Relaxed structures from a DFT study of the reaction HCl* → Cl* + H* on Si-terminated Mo3Si(110) precovered with 11.8 O per nm²

They can include metastable forms and reference structures, such as a clean host or a free molecule. Learned potentials proposed many of the starting structures, and made any amorphous part.

A slab (Mo48O16Si24), relaxed in rev-vdW-DF2 with the first 32 atoms held:
88
Lattice="11.9807 0 0 -3.9936 11.2955 0 0 0 22.5" pbc="T T F"
Si 5.99 0 6
Si 9.984 1.412 6
Si 1.997 2.824 6
Si 5.99 4.236 6
Si -1.997 5.648 6
Si 1.997 7.06 6
Si 5.99 8.472 6
Si -1.997 9.884 6
Mo 0.499 0.706 6.865
Mo 3.494 0.706 6.865
Mo -0.499 3.53 6.865
Mo 8.486 3.53 6.865
Mo 4.493 6.354 6.865
Mo 7.488 6.354 6.865
Mo 0.499 9.178 6.865
Mo 3.494 9.178 6.865
Mo 7.987 0.706 7.729
Mo 5.99 2.118 7.729
Mo 3.994 3.53 7.729
Mo 1.997 4.942 7.729
Mo 0 6.354 7.729
Mo -1.997 7.766 7.729
Mo 7.987 9.178 7.729
Mo 5.99 10.589 7.729
Mo 1.498 2.118 8.594
Mo 10.483 2.118 8.594
Mo 6.489 4.942 8.594
Mo 9.485 4.942 8.594
Mo 2.496 7.766 8.594
Mo 5.491 7.766 8.594
Mo -1.498 10.589 8.594
Mo 1.498 10.589 8.594
Si 7.944 2.836 9.444
Si 0.041 4.232 9.424
Si 3.99 5.672 9.443
Si 0.012 8.432 9.442
Si 0.022 0.033 9.49
Si 3.953 1.434 9.461
Si 7.996 7.049 9.469
Si 4.007 9.88 9.456
Mo 9.408 0.662 10.342
Mo 6.484 0.799 10.327
Mo 5.436 3.529 10.282
Mo 2.528 3.582 10.338
Mo -2.558 9.141 10.344
Mo 6.523 9.243 10.332
Mo 1.455 6.304 10.427
Mo -1.462 6.399 10.354
Mo 9.974 3.483 11.017
Mo -0.044 10.537 11.029
Mo 2.068 9.289 11.108
Mo -0.023 2.1 11.241
Mo 8.033 4.889 11.216
Mo 6.053 6.329 11.164
Mo 4.041 7.741 11.157
Mo 2.01 0.652 11.381
Mo 4.546 2.035 12.051
Mo 0.269 4.783 12.069
Mo 3.615 5.028 12.136
Mo 8.572 7.628 12.118
Mo -0.521 7.915 12.062
Mo 4.429 10.599 12.128
Mo 7.465 10.668 12.135
Mo 7.273 2.058 12.199
Si 5.926 4.213 12.712
Si 1.908 7.178 12.736
Si 5.949 8.556 12.699
Si 2.001 3.055 12.781
O 11.261 1.243 13.135
O 8.764 5.692 13.138
O 2.812 1.69 13.211
Si 9.802 2.026 13.177
O 3.475 6.902 13.17
O 6.714 7.194 13.177
O 2.565 9.96 13.157
O -2.686 10.954 13.175
Si -1.345 10 13.319
Si 1.195 10.898 13.268
Si 9.964 4.59 13.354
O 8.537 0.977 13.492
O 5.725 1.163 13.55
O -1.934 8.449 13.56
O 6.008 9.938 13.603
O 2.351 4.402 13.676
O 0.73 7.669 13.708
O -0.569 5.251 13.766
O 9.687 3.252 14.312
O -0.074 10.477 14.297
